Calculated properties

p(2×2) asymmetric-dimer reconstruction of clean Si(100), Ge atom (in Cl2Ge; bonded to 2 Cl, and to Si of the surface) of reacted GeCl4 (split into Cl2Ge (on Si) and 2 × Cl (on Si)), θ = 0.85 nm⁻² by HSE06 ΔSCF on r2SCAN+rVV10 geometries (remark: not checked against measurements; a 3p hole stands in for the 3d one; other products may be lower; less sure, as electrons probably drifted into a level that the hole pulls down) → Ge 3d5/2 core-level shift with respect to Ge bound to 4 Cl atoms in gaseous GeCl₄ -3.55 eV